## K2Te5 (C2/m), neutral Te vacancy (4-fold site), K-rich case, periodic cell with 28 atoms
PET-OMat-S (machine-learned potential) results
formation energy E_f: 0.26 eV

## V3B2 (P4/mbm), Pb dopant on a vanadium site (6-fold site), 1 in every 18 substituted
MS1 results
DOS near EF (about ±0.4 eV): 0.401 states/eV per atom

## Mg4In3Ga2, film, in (110) orientation,, around 8 Å in thickness, indices relative to the ordered structure's axes, outermost In exchanged for Hg
DFT (LDA) results
WF: 4.03 eV

## KCdFBr2 (P21/m)
PBEsol+D3 results
remark: doubtful: it includes the strain energy of another functional's geometry
formation energy: -1.87 eV atom⁻¹